Computed values

Formula  Case  Functional  Remark  Average magnitude of C_Q = e²qQ/h for ¹⁷O across 8 sites [MHz]  ¹⁷O C_Q magnitude (min of 8 sites) [MHz]  Largest absolute ¹⁷O NQCC (C_Q) of 8 oxygen sites [MHz]  SD (1σ) of abs(C_Q) for ¹⁷O over 8 sites [MHz]
a-InGaZnO4 at a low density of 5.24 g/cm³  hydroxyl's O at an O vacancy holding two H (charge +2)  LAK on r2SCAN geometries  such values missed their lab check; a learned potential made the glass; some sites include a lasting rearrangement of the glass  6.28  3.96  7.45  1.13